First-principles data

When orthorhombic ordered In0.5Al0.5As0.5Sb0.5 [P222_1, orthorhombic] is calculated with rev-vdW-DF2, the formation energy is -0.19 eV per atom.
We ran SevenNet-l3i5 (machine-learned potential) on Mg3Mo2WRh6 [Cmmm] and found that its formation energy is -0.35 eV per atom.
We ran r2SCAN+D3(BJ) on Ba2SeH2 [I4/mmm] and found that its formation energy is -1.33 eV per atom.
When tetragonal Hf2TaWC4 [I4/mmm, tetragonal] is calculated with r2SCAN meta-GGA, the formation energy is -0.72 eV per atom.